Calculated properties

At the r²SCAN level, Sn (space group I41/amd) (A5 (β-Sn) structure, shear system (110)[001], other stress components free to relax) (remark: past the first instability in r2SCAN) shows a strain along the plane normal under 10.5% shear of 0.5 %, a strain along the plane normal under 12.2% shear of 0.6 %, a strain along the plane normal under 14% shear of 0.7 % and a strain along the plane normal under 17.5% shear of 0.6 %.
At the transition-state theory with Eckart tunneling on r2SCAN-D4//ωB97X-D3(BJ) level, Al(CH3)2Cl + Si2Cl6 → Al(SiCl3)(CH3)2 + SiCl4 (silylation, gas phase) (remark: not checked against measurements) shows a log10 k at 100 °C (high-pressure limit, k in cm³ molecule⁻¹ s⁻¹) of -36.0, a log10 k at 200 °C (high-pressure limit, k in cm³ molecule⁻¹ s⁻¹) of -31.6, a log10 k at 300 °C (high-pressure limit, k in cm³ molecule⁻¹ s⁻¹) of -28.8 and a log10 k at 400 °C (high-pressure limit, k in cm³ molecule⁻¹ s⁻¹) of -26.7.
At the RPBE//rev-vdW-DF2 level, the reaction SiH3Cl* → SiH3* + Cl* on Si-terminated Mo3Si(110) precovered with 3.7 N(CH3)2 per nm² (1.35 nm² cell) (remark: an adsorbed state may be short-lived; the layer rearranges into a higher form than its reference, and a lower one may exist; the search may have missed a lower arrangement of the layer; the top lies below the separated reactants or products) shows an E_TS − E_IS, with the adsorbed reactant as initial state of 0.66 eV.
According to optB88-vdW on rev-vdW-DF2 geometries, an ordered monolayer of the phosphonic acid C6H6F9O3P (R-PO(OH)2 → RPO3H* + ½ H2, R = 1H,1H,2H,2H-perfluorohexyl) on clean Ta(110) single-crystal surface (molecular coverage 2.61 nm⁻², 1 per periodic cell) (remark: not checked against measurements) has a reaction energy per molecule relative to the uncoated surface and gas-phase molecules (negative = favorable) of -3.78 eV.
According to r2SCAN+rVV10, the band of the Si-N stretch of NH bonded to Mo and Si (mixed with the Si-N stretch of NH2 bonded to Si; Mo-N stretch of NH bonded to Mo and Si; one mode per cell) at the reacting site after the step N-H* + Mo(NtBu)2(NMe2)2 → N-Mo(NtBu)2(NMe2)* + HNMe2 on (0001) surface of β-Si3N4 bearing 6.0 NH2 and 6.0 NH per square nanometer (1.5 nm² per periodic cell) (remark: not checked against measurements; the product may have lower forms) has an I_IR per cell (E ⊥ surface) of 220 km/mol.
At the HSE06 on r2SCAN geometries level, a Zn atom (neighbours O at 1.96, 1.98, 1.98, 2.02 and 2.36 Å; nearest metal Ga at 3.07 Å; 2.06 Å from the defect) at an O vacancy with one H 3.6 Å away (charge 0; as H on metal; the missing O was bonded to 2 Ga and 1 Zn; the metals nearest to the vacant site are Ga at 1.6 Å, Ga at 1.8 Å, Zn at 2.1 Å, Ga at 3.2 Å and Ga at 3.3 Å) in amorphous GaZnO_x (Ga/Zn = 2/1) (remark: not checked against measurements; a learned potential made the glass; the isotropic part lacks core polarization; this form is never the stable one in HSE06) shows an isotropic ⁶⁷Zn hyperfine coupling constant of -4.6 MHz, a ⁶⁷Zn hyperfine tensor eigenvalue closest to zero of -4.2 MHz, a ⁶⁷Zn hyperfine tensor eigenvalue of second-largest magnitude of -4.7 MHz and a principal ⁶⁷Zn hyperfine coupling constant of largest magnitude of -4.8 MHz.
According to r²SCAN, B_i in Mo (space group Im-3m) (supercell, N_sites = 108) (remark: not checked against measurements) has a site preference energy over off-center B in a vacant Mo site (any replaced atom returned to the bulk) of 0.40 eV.
According to optB86b-vdW on r2SCAN geometries, Pd_Ta in TaN (space group P-62m) (most favorable crystallographically distinct site) (remark: not checked against measurements; may not be converged with the cell's size) has a dissolution energy of Pd with elemental bulk Pd and Ta as reference states of 3.65 eV.
According to r²SCAN, Ni diffusion by exchange with a vacancy in TiSi2 (space group Cmcm) (Si-site substitution plus Si vacancy, a < c < b cell convention) (remark: this method missed its lab check) has an extrinsic diffusion activation energy (fixed vacancy concentration) of 1.65 eV.
At the harmonic transition-state theory on r2SCAN+rVV10//rev-vdW-DF2 level, *CH2CHCH2 + *O → *CH2CCH2 + *OH on Pt(111) (remark: the same calculation in rev-vdW-DF2 missed its lab check on barriers) shows a log₁₀(k_1/s⁻¹), forward step, per site with θ = 1 for each adsorbed reactant, T = 200 °C of -3.5, a log₁₀(k_1/s⁻¹), forward step, per site with θ = 1 for each adsorbed reactant, T = 300 °C of -0.6, a log₁₀(k_1/s⁻¹), forward step, per site with θ = 1 for each adsorbed reactant, T = 400 °C of 1.5 and a log10(k_rev/s⁻¹) at 300 °C, per site at unit coverages of 0.5.
According to G0W0@ωB97X-D3(BJ)//ωB97X-D3(BJ), gaseous Hf(CF3)(NMe2)3 (name: tris(dimethylamido)(trifluoromethyl)hafnium) (remark: not checked against measurements) has a binding energy of occupied level 7 counted down from the HOMO, degenerate levels counted once of 13.8 eV, a binding energy of occupied level 8 counted down from the HOMO, degenerate levels counted once of 14.1 eV, a binding energy of occupied level 9 counted down from the HOMO, degenerate levels counted once of 14.2 eV, a binding energy of occupied level 10 counted down from the HOMO, degenerate levels counted once of 15.3 eV, a binding energy of occupied level 11 counted down from the HOMO, degenerate levels counted once of 15.4 eV and a binding energy of occupied level 12 counted down from the HOMO, degenerate levels counted once of 15.6 eV.
According to r2SCAN with a full core hole, an O atom (neighbours Ga at 1.88 Å (which has 5 O), Ga at 2.08 Å (5 O), In at 2.17 Å (5 O), In at 2.34 Å (5 O); 1.56 Å from the defect) at an O vacancy (charge +2; the missing O was bonded to 2 In and 1 Ga; nearest metals Ga at 2.0 Å, In at 2.1 Å, In at 2.5 Å, In at 3.0 Å and In at 3.2 Å) in amorphous InGaO_x (In/Ga = 1/2) (broadened by 1 eV, energy scale aligned to the experimental peak of ZnO) (remark: not checked against measurements; a learned potential made the glass) has an O K-edge absorption cross section at the 1st of 3 peaks of 1.30 Mb, an O K-edge absorption cross section at the 2nd of 3 peaks of 0.71 Mb and a photoabsorption cross-section σ at the 3rd of 3 O K-edge peaks of 0.36 Mb.